Simulation summary

AgGeSiP₃ in P1 | DFT (r2SCAN) | bulk modulus B_0: 86 GPa
Ti4SiCN in Cmc21 | vdW-DF3-opt2 | D(E) averaged from about 0.4 eV below to about 0.4 eV above E_F: 0.479 states/eV per atom
LaSc₃I₄Br₄ in Cm | HSE06+D3(BJ) | calculated band gap: 0.00 eV
Hg₂SSe in R3m | DFT (r2SCAN) | lattice parameter a: 4.285 Å | c-axis length: 21.05 Å | mass per unit volume: 7.622 g/cm³ | average nearest-neighbour interatomic distance: 2.596 Å | mean nearest-neighbour (NN) distance of mercury for a coordination number of 4: 2.628 Å
TeO₃ in R3̄c, point defect Ta_{Te}, 1/8 substitution | DFT (r2SCAN) | net spin magnetic moment per cell: 1 μ_B | maximum local spin moment: 0.055 μ_B
Ba₂P(001) slab in Fd3̄m, 6.6 Å slab | WC | calculated band gap: 0.00 eV
SnPtS₂Se₂ in C2/m | rev-vdW-DF2 | energy at which optical absorption first reaches 10 per micrometre: 1.128 eV | reflectance at 589 nm: 46.50 % | refractive index at a wavelength of 589 nm: 4.012 | extinction coefficient at 589 nm: 2.208 | refractive index at a wavelength of 193 nm: 1.668 | extinction coefficient at 193 nm: 2.086
CdHgZn6Se8 in P-42m | MACE-MPA-0 (machine-learned potential) | bulk modulus B_0: 51 GPa
MgB₂S₄ in I4/m, point defect Va_{S}×, 56-atom supercell, elemental reference states | r2SCAN+D3(BJ)-ATM | ΔE_f: 3.74 eV
SrCaRuGa in Pm | DFT (PBEsol) | D(E) averaged from about 0.4 eV below to about 0.4 eV above E_F: 0.681 states/eV per atom | energy of mixing ΔE_mix (reference states: Sr₂RuGa and Ca₂RuGa, both in space group R3m): 4.715 meV per atom
Cu2PSe4 in I-42m | r2SCAN+SOC | D(E) averaged from about 0.2 eV below to about 0.2 eV above E_F: 0.825 states/eV per atom
Mn4Ir2Rh4Pt2AlGa3 in Fmm2 | WC (remark: doubtful: it includes the strain energy of another functional's geometry) | energy of mixing ΔE_mix (reference states: Mn₂IrRh₂PtAl₂ and Mn₂IrRh₂PtGa₂, both in space group P4̄m2): -0.694 meV per atom